DFT results

Task: estimate the PBEsol ΔSCF on r²SCAN+rVV10 geometries result for a surface Ir atom (bonded to O and 9 Ir, and to O of the adsorbate; 1.2 Å below the adsorbate-free surface's top heavy atom; one of 3 alike) beside reacted N2O (split into N2 (on Ir) and O (on Ir)) on Ir(111), with a quarter layer of O in fcc hollows (2×2) (coverage 0.98 per nm²) (remark: other products may be lower).
Answer: Ir 4f7/2 BE (vs. E$_F$, one-point calibration to experiment) 61.07 eV and Ir 4f7/2 BE shift from the substrate signal 0.27 eV